Simulation summary

| Formula | Space group | System | Method | Remark | Result |
|---|---|---|---|---|---|
| reduced-density amorphous InGaZnO₄ (ρ = 5.24 g cm⁻³) | - | O atom (bonded to 2 In and 1 Ga; 2.70 Å from the defect) at an O vacancy holding two H (charge 0; as two H on metals; the missing O was bonded to 2 Ga and 2 Zn; nearest metals Ga at 1.8 Å, Zn at 2.1 Å, Ga at 2.7 Å, Zn at 2.7 Å and Zn at 3.6 Å) | r2SCAN | such values missed their lab check; a learned potential made the glass; includes a lasting rearrangement of the glass | C_Q (e²qQ/h) of ¹⁷O 4.49 MHz; EFG asymmetry parameter η 0.59 |
| amorphous In-Ga-Zn-O (In:Ga:Zn = 4:2:3) | - | O atom (bonded to 2 In and 1 Ga; 3.71 Å from the defect) at an O vacancy (charge +2; the missing O was bonded to 2 In and 2 Zn; nearest metals Zn at 2.3 Å, In at 2.5 Å, Zn at 2.6 Å, In at 3.1 Å and In at 3.3 Å) | HSE06 on r2SCAN geometries | such values missed their lab check; a learned potential made the glass; the sign means little, as η is near 1 | C_Q (e²qQ/h) of ¹⁷O -3.47 MHz |
| isolated neutral O–Ir diatomic system | - | lowest electronic state found, relative to the separate atoms | scalar-relativistic LDA | not checked against measurements | interaction potential at an internuclear distance of 0.2 Å 9597.3 eV; interaction potential at an internuclear distance of 0.25 Å 5906.1 eV; interaction potential at an internuclear distance of 0.3 Å 3823.9 eV; interaction potential at an internuclear distance of 0.35 Å 2548.7 eV; interaction potential at an internuclear distance of 0.4 Å 1759.1 eV; interaction potential at an internuclear distance of 0.45 Å 1252.0 eV |
| delta′-Al3Li | Pm-3m | r2SCAN structure | PBEsol + Boltzmann transport with a constant mean free path | the same calculation in r2SCAN missed its lab check; the mean Hall coefficient's sign depends on the scattering that is assumed | normal Hall coefficient at 295 K (low field, negative for n-type conduction) -0.078 ×10⁻¹⁰ m³/C |
| bare Cu(111) | - | Si atom (bonded to 3 H and N, and to 2 Cu of the surface) of intact adsorbed SiH3(NiPr2), coverage 1.14 per nm² | PBEsol ΔSCF on r2SCAN+rVV10 geometries | not checked against measurements; at best metastable, as a reacted form is lower | Si 2p3/2 binding energy plus the adsorbate-free surface's work function, minus the 2p3/2 binding energy of Si bonded to 3 H and N in gaseous SiH₃(NiPr₂) -1.02 eV |
| pseudomorphic gold on aluminum (111) | - | 3 monolayers | r2SCAN+rVV10 | - | work function Φ 5.42 eV; shortest distance between the first layer and substrate Al atoms 2.69 Å; size of the outermost atomic layer's Hirshfeld spin moment, per atom 0.00 μ_B; εd − EF (top layer) -3.68 eV |
| Rh monovacancy on the Al termination of CsCl-type RhAl(111) | - | ideal cut, lowest-energy termination | r2SCAN | this method missed its lab check on pure metals' adatoms; this ideal face wouldn't be stable in equilibrium | barrier height for migration 2.44 eV; activation energy Q for diffusion, formation plus migration, at exact stoichiometry and 300 °C 2.91 eV |
| C₂H₂(ads) → 2 CH(ads) on Ti₅Si₃(0001) with Si/Ti termination | - | - | RPBE//rev-vdW-DF2 | not checked against measurements; its magnetic state may differ from rev-vdW-DF2's; the program warned about an electronic state | surface reaction energy ΔE, each adsorbate in its own cell 0.48 eV |
| the gas-phase dissociative electron attachment e⁻ + MeOH → CH3⁻ + OH | - | parent molecule: methanol | PBE0-D3(BJ)//ωB97X-D3(BJ) | not checked against measurements | thermochemical threshold at 0 K 3.88 eV |
| carborundum | P6₃mc | N_C at the (4,4) quadruple Shockley stacking fault (4SSF) on (0001), 4H polytype, Zhdanov numbers counted towards the Si face, charge +1 | r2SCAN (VASP) | - | net atomic charge of N from Bader analysis, site nearest the fault plane -2.3 e; distance from N on the site closest to the fault plane to its nearest Si neighbor 1.908 Å; off-center displacement of N at the site closest to the fault plane 0.00 Å; Q_Bader(N), far from the fault -2.3 e; shortest nearest-neighbour distance d(N–Si) at a site remote from the fault 1.908 Å; N off-site displacement (far from the fault plane) 0.00 Å |
| corundum (aluminum(III) oxide) | - | Rh on the Al site (Rh_Al), net spin 1 μB at charge -1 and 2 μB at charge -2 | HSE06 + one-dimensional multiphonon theory | the carrier changes its orbital on the way; such values missed their lab check badly, and real capture can be far faster | direct nonradiative multiphonon electron capture cross section at room temperature, initial charge state -1 4.4e-17 cm²; direct nonradiative multiphonon electron capture cross section at T = 150 K, initial charge state -1 1.2e-17 cm²; direct nonradiative multiphonon electron capture cross section at T = 450 K, initial charge state -1 7.6e-17 cm²; Cn (300 K, direct multiphonon capture, defect charge q = -1 before capture) 8.3e-10 cm³/s; Ea of the electron capture cross section around 300 K, defect initially in charge state -1 0.04 eV |
| gaseous HBr | - | name: hydrogen bromide | B2GP-PLYP-D3(BJ)//ωB97X-D3(BJ) | not checked against measurements | adiabatic ionisation energy 11.47 eV |